Simulation summary

formula; symmetry; system; method; density of states N(E) averaged over approximately E_F ± 0.4 eV [states/eV per atom]
TiTaC2; R-3m; neutral Ti vacancy, 32-atom cell; GGA-PBE; 0.256